DFT results

bare α-quartz SiO2(0001), closed by siloxane bridges, band of the antisymmetric C-H stretch of CH2 bonded to C and N (mixed with the antisymmetric C-H stretch of CH3 bonded to N; the lower in wavenumber of 2 such; one mode per cell) at the reacting site after the step Hf(NEtMe)4 → Hf(NEtMe)3* + NEtMe*, 1.4 nm² cell / r2SCAN+rVV10 (remark: not checked against measurements; the product may have lower forms) / absolute IR intensity A per cell (E-field perpendicular to the surface): 13 km/mol
dimerized Si(100)-(2×1) slab with one Si–OH and one Si–H bond per dimer (all Si–OH on the same side of the row), band of the symmetric Mo-O stretch of O bonded to Mo (one mode per cell) at the reacting site after the step O-H* + MoO2Cl2 → O-MoO2Cl* + HCl, 1.2 nm² cell / r2SCAN+rVV10 (remark: not checked against measurements; this method's intensities are noisy on Si and Ge, and weak ones by twofold or more; the product may have lower forms) / absolute IR intensity A per cell (E-field perpendicular to the surface): 3.6 km/mol